Computed values

Task: estimate the r2SCAN meta-GGA result for the recoil ejection of F from the surface of fluorinated bixbyite In2O3(111), with 10.1 F per nm² (kick along the outward normal to the F atom, which has 1 F-In bond to the surface and is outermost, 1.78 nm² cell at 0 K).
Answer: F–In bond length to the surface before the recoil 1.97 Å, Bader partial charge on the recoil fluorine atom before it is kicked -0.73 e and mean partial charge from Bader analysis on the indium attached to it before momentum transfer 2.05 e